DFT results

At the DFT-r2SCAN level, Cs₄NaLi₃Se₄ (space group I-42m) shows a hole mass (harmonic mean over directions) of 1.087 m_e, a highest zone-centre vibration of the computed cell of 321.4 cm⁻¹ and an energy of mixing from CsNaSe and CsLiSe in the P4/nmm structure of 9.880 meV/atom.
At the r²SCAN+D3(BJ)-ATM level, SrPdO₃ (space group C2/m) shows a formation energy of -1.64 eV per atom.